C4H10Se (space group P1, #1), lattice parameters set to C4H10S values | DD-r²SCANH | theoretical band gap 6.13 eV
Au1 Bi1 Cs2 (space group Cmcm, #63), ε_biax = +3% in the (100) plane | DFT-HSE06 | theoretical band gap 1.11 eV